Calculated properties

When a full inhibitor layer of CF3COOH (bound by CF3COOH → C2OF3* + O* + ½ H2) on bare molybdenum(110) (1.54 nm² cell, 3.9 molecules per nm²) is calculated with r²SCAN+rVV10 (remark: the first product reacted further), the mean interatomic distance of the O-Mo bonds to the surface is 2.18 Å, the mean interatomic distance of the C-Mo bonds to the surface is 2.26 Å, the mean Bader (QTAIM) charge of a molecule's largest adsorbed fragment is -1.19 e and the Δμ per cell vs. the uninhibited surface (positive for positive end outward) is -1.21 e Å.